DFT results

Within r2SCAN shifted to the HSE06 gap, SnTa$_{3}$(PO$_{4}$)$_{6}$ (#146) is found to have a n$_{∞}$ of 2.13, an ε$_{∞}$ of 4.56, a n at 589 nm of 1.57, a long-wavelength refractive-index anisotropy of 0.311, a Δn(589 nm) of 0.251 and a photon energy hν at the 1 per micron onset of direct absorption of 0.87 eV.

CuSnSbS4 (Imma) was studied in r2SCAN, where its NN Cu–S separation equals 2.29 angstrom, its NN Sn–S separation equals 2.59 angstrom and its NN Sb–S separation equals 2.72 angstrom.